First-principles data

crystal	symmetry	system	method	result
GeSi₄	I4̄m2, no. 119	at p = 0.5 GPa	DFT (PBEsol)	mean atomic volume 20.4 Å3/atom
Cs2HfF6	Fm-3m	-	DFT-LDA	K_0 23 GPa